Computed values

| crystal | space group | system | theory | remark | result |
|---|---|---|---|---|---|
| clean Ge(100)-p(2×2) with buckled dimers | - | C atom (in C6H18N3Zr; bonded to 3 H and N; C-N 1.45 Å; one of 5 alike) of the adsorbed product of the step Zr(NMe2)4 → Zr(NMe2)3* + NMe2*, surface coverage 0.78 nm⁻² | HSE06 ΔSCF on r2SCAN+rVV10 geometries | not checked against measurements; the product may have lower forms | ΔE_B(C 1s) referenced to the mean of 8 C atoms bonded to 3 H and N in gas-phase TDMAZ 0.19 eV |
| elementary step HCHO* → CH2* + O* at the Al/Ru-terminated (110) surface of RuAl | - | - | RPBE//rev-vdW-DF2 | - | forward activation barrier from the adsorbed reactant 0.77 eV; E_a,app (from the gas-phase reactant) -0.13 eV |
| amorphous In-Ga oxide (In:Ga = 1:5) | - | O atom (bonded to 1 In and 2 Ga; 2.40 Å from the defect) at an O vacancy holding one H (charge +1; as H on metal; the missing O was bonded to 3 Ga; nearest metals Ga at 1.9 Å, Ga at 2.1 Å, Ga at 2.4 Å, Ga at 3.4 Å and Ga at 3.6 Å) | HSE06 on r2SCAN geometries | such values missed their lab check; a learned potential made the glass; includes a lasting rearrangement of the glass | ¹⁷O quadrupolar coupling constant C_Q 7.18 MHz |
| a-InGaZnO (In:Ga:Zn = 1:1:4) | - | Zn atom (bonded to 3 O and 1 H; to 4 O without the defect; 1.84 Å from the defect) at an O vacancy holding two H (charge 0; as two H on metals; the missing O was bonded to 1 In, 1 Ga and 2 Zn; nearest metals Ga at 1.8 Å, Zn at 2.1 Å, In at 2.4 Å, Zn at 2.6 Å and Ga at 3.3 Å) | LAK on r2SCAN geometries | such values missed their lab check; a learned potential made the glass | ⁶⁷Zn C_Q -28.2 MHz |
| hexagonal Hf | P6_3/mmc, hexagonal | diffusion of interstitial boron, fastest diffusion direction, in the (001) plane, p(B2H6) = p(H2) = 1 bar, assuming a dilute solution and no compound formation | r2SCAN+rVV10 + harmonic transition-state theory on rescaled r2SCAN geometries and vibrations | the same calculation in r2SCAN missed its lab check on diffusivities; beyond the dilute limit, so only a formal value | log10 P (permeability in atoms/m/s, T = 100 °C) 10.0; log10 P (permeability in atoms/m/s, T = 400 °C) 18.1; log10 P (permeability in atoms/m/s, T = 800 °C) 22.0 |
| thermally activated ALD of MoSi2 on the silicon-terminated (10-11) plane of its hexagonal form, dosing Mo(C6H6)2 and then Si2H6 | - | doses: 10 Pa for 2 s then 100 Pa for 10 s, with 5 s purges | a mean-field microkinetic model on optB88-vdW//rev-vdW-DF2 (worse than guessing on published processes) | this model missed its lab check; the model has no sink for the precursor's carbon, so any that stays limits growth; no growth of MoSi2, with solid SiC favoured; that may be false, as this functional puts deposition too far uphill; the lack of growth may be false, as a ligand can't leave in the model | net growth per cycle (GPC) of Mo at 200 °C 0.00 atoms/nm²; net growth per cycle (GPC) of Si at 200 °C 0.00 atoms/nm² |
| alpha-quartz SiO2 | - | nearest-neighbor S_O–C_O pair, charge +1, spin 1/2, about C1 symmetry, nucleus: Si with 3 O at 1.61 Å and 1 C at 1.86 Å, 1.86 Å from the atom with the most spin | r2SCAN on HSE06 geometries | - | spin-up minus spin-down electron count in the atom's Voronoi cell 0.002 electrons |
| 4-atom Nb nanocluster on the hydroxylated α-Al2O3(0001) surface carrying 15.3 bridging OH per nm² | - | most favorable adsorption geometry found, cluster unreacted with the surface | HSE06+D3(BJ)//r2SCAN+rVV10 | the same calculation in r2SCAN+rVV10 missed its lab check; may include a change of the surface itself; rests on an intact structure that is metastable against reacting with the surface | −E_form per atom of the adsorbed cluster, relative to isolated adatoms (positive = stable) 2.05 eV; binding energy per atom relative to free atoms (positive = bound) 3.61 eV; E_2 + E_2 − E_N (adsorbed clusters, N the total number of atoms) 3.12 eV |
| isomerization of the cyclic adsorbate cyclo[CCHCHCHCHCH]* to ring-opened CHCHCHCHCHC* on Co(0001) | - | - | RPBE//rev-vdW-DF2 | not checked against measurements | ΔE of reaction with adsorbates at infinite separation 0.10 eV |
| cubic RhAl | Pm-3m, cubic | La_Rh | optB86b-vdW on r2SCAN geometries | not checked against measurements; may not be converged with the cell's size | defect formation energy of dissolved La, chemical potentials fixed by bulk La and bulk Rh 5.85 eV |
| AlSb | - | Re_Al | DD-RSH-CAM | - | Re–Sb nearest-neighbour bond length for charge +1 2.66 Å; displacement of Re from the lattice site in charge state +1 0.04 Å; Re–Sb nearest-neighbour bond length for charge 0 2.59 Å; displacement of Re from the lattice site in charge state 0 0.04 Å; Re–Sb nearest-neighbour bond length for charge -1 2.58 Å; displacement of Re from the lattice site in charge state -1 0.13 Å |
| gallium zinc oxide (amorphous, 5 Ga per 1 Zn) | - | 12 Zn atoms, pristine, quenched model 3 | r2SCAN | such values missed their lab check; a learned potential made the glass | average magnitude of the ⁶⁷Zn quadrupole coupling constant C_Q over all Zn atoms 19.6 MHz; magnitude of the ⁶⁷Zn quadrupole coupling constant C_Q averaged over the 7 atoms with 4 O nearest neighbors 19.4 MHz; magnitude of the ⁶⁷Zn quadrupole coupling constant C_Q averaged over the 4 atoms with 5 O nearest neighbors 19.4 MHz |